When a neutral W vacancy in WSeTe (P63mc) (24-atom cell, from the pure elements) is calculated with LAK (remark: doubtful: it includes the strain energy of another functional's geometry), the formation energy is 2.97 eV.

When NbMoN$_2$ (P-6m2) is calculated with r2SCAN+SOC, the theoretical band gap is 0.00 eV.